DFT results

compound & symmetry & case & method & remark & result \\
\hline
monoclinic zirconia & P21/c & O-site Cl paired with the O self-interstitial (Cl_{O}–O_{i}), minimum-energy configuration at every charge state & DD-r2SCAN & the supercell may bias an open shell's anisotropy; not checked against measurements & lowest eigenvalue of the elastic dipole tensor in charge state -2, with the Fermi level at the VBM (positive for lattice expansion) 9.3 eV; P2 (principal elastic dipole components ordered P1 ≤ P2 ≤ P3, positive = expansive), q = -2, EF = E_VBM 14.0 eV; maximum principal elastic dipole, charge -2, EF − E_VBM = 0 (positive for expansion) 21.2 eV \\
low-density a-InGaZnO4 model with ρ = 5.53 g·cm⁻³ & - & O atom (bonded to 1 In and 2 Zn at 1.82 to 2.14 Å), quenched structure 2, no defects & DFT-r2SCAN & such values missed their lab check; a learned potential made the glass & oxygen-17 quadrupolar coupling C_Q 4.49 MHz; η (EFG) 0.39 \\